Q: What does optB88-vdW give for a neutral vacant Ag site (VAg) in Sr6AgIn (C2/m, no. 12) (calculated in a cell of 32 atoms)?
A: The density of states N(E) averaged over approximately EF ± 0.4 eV is 0.924 states/eV per atom.

Task: estimate the HSE12 result for ScPtNiSn (F-43m).
Answer: density of states N(E) averaged over approximately EF ± 0.4 eV 0.353 states/eV per atom

Q: What does r²SCAN give for a Tl dopant on an In site (TlIn) (site 1 of 2) in MgRh4In3 (I4/mmm, no. 139) (16.7% Tl-doped)?
A: The density of states N(E) averaged over approximately EF ± 0.4 eV is 0.252 states/eV per atom.

Task: estimate the GGA-PBEsol result for a neutral Mn vacancy in MnIr3 (I4/mmm) (32-atom cell).
Answer: density of states N(E) averaged over approximately EF ± 0.4 eV 0.909 states/eV per atom, spin polarisation in the vicinity of the Fermi level 1.87 %, total spin moment ms of the cell 2.813 μB and largest atomic spin magnetic moment 2.519 μB

Q: What does HSE12s give for a Cd dopant on a Pd site (CdPd) (site 2 of 3) in SrPd12 (Immm, no. 71) (1 of 24 replaced)?
A: The density of states N(E) averaged over approximately EF ± 0.4 eV is 0.752 states/eV per atom.

Task: estimate the r²SCAN+SOC result for anti-CdI2-type dititanium oxide (P-3m1, no. 164).
Answer: density of states N(E) averaged over approximately EF ± 0.4 eV 0.356 states/eV per atom

Task: estimate the HSE06 result for Zr2NiAl8 (P4/mmm, no. 123).
Answer: density of states N(E) averaged over approximately EF ± 0.4 eV 0.300 states/eV per atom

Task: estimate the r²SCAN result for a neutral Ge vacancy in La5Ge2Te (Fmmm) (32-atom cell).
Answer: density of states N(E) averaged over approximately EF ± 0.4 eV 1.083 states/eV per atom

Q: What does LDA give for Pd3Cu4 (R-3, no. 148) (remark: doubtful)?
A: The density of states N(E) averaged over approximately EF ± 0.4 eV is 0.600 states/eV per atom.

Q: What does r²SCAN+rVV10 give for a neutral vacant Mg site (VMg) (site 2 of 3) in Mg6CrNiO8 (P4/mmm, no. 123) (calculated in a cell of 32 atoms)?
A: The density of states N(E) averaged over approximately EF ± 0.4 eV is 0.005 states/eV per atom, the total spin moment ms of the cell is 10 μB and the largest atomic spin magnetic moment is 2.609 μB.

Task: estimate the r²SCAN+rVV10 result for RuRh5Ni2 (I4/mmm).
Answer: density of states N(E) averaged over approximately EF ± 0.4 eV 1.015 states/eV per atom, spin polarisation in the vicinity of the Fermi level -14.69 % and largest atomic spin magnetic moment 1.210 μB

Q: What does HSE06 give for an Au dopant on a Zn site (AuZn) in TaNi6Zn (P-6m2, no. 187) (1 of 6 replaced)?
A: The density of states N(E) averaged over approximately EF ± 0.4 eV is 0.337 states/eV per atom.